{"formula": "Hf2RuN3", "sg": "No. 139", "xc": "PBE", "DOS near EF (about ±0.2 eV) [states/eV per atom]": 0.355}
{"formula": "ZrMoNiSi2", "sg": "No. 119", "xc": "revPBE", "DOS near EF (about ±0.2 eV) [states/eV per atom]": 0.745}
{"formula": "CuIn4", "sg": "No. 139", "case": "+3% axial strain along [001] at fixed cross-section", "xc": "AM05", "DOS near EF (about ±0.2 eV) [states/eV per atom]": 0.417}
{"formula": "purple plague (AuAl2)", "sg": "Fm-3m", "xc": "r2SCAN+D4", "DOS near EF (about ±0.2 eV) [states/eV per atom]": 0.293, "mean carrier speed at the Fermi energy [10⁵ m/s]": 11.26, "Hill-averaged shear modulus GH [GPa]": 45.96, "modulus of elasticity (Hill average) [GPa]": 122.6, "elastic stiffness c11 [GPa]": 165.7, "elastic stiffness c12 [GPa]": 101.2}
{"formula": "Cu2Ag5In3", "sg": "No. 6", "case": "(001) biaxial strain, ε = +1.5%", "xc": "r2SCAN", "DOS near EF (about ±0.2 eV) [states/eV per atom]": 0.318}
{"formula": "VMoO5", "sg": "No. 107", "xc": "revPBE", "DOS near EF (about ±0.2 eV) [states/eV per atom]": 0.294}
{"formula": "TaNbW5Mo", "sg": "No. 160", "xc": "LDA", "remark": "doubtful", "DOS near EF (about ±0.2 eV) [states/eV per atom]": 0.390}
{"formula": "Co3Pt2Mn", "sg": "No. 123", "xc": "WC", "DOS near EF (about ±0.2 eV) [states/eV per atom]": 1.132, "DOS spin polarization near EF [%]": -8.05, "largest on-site spin moment [μB]": 2.259}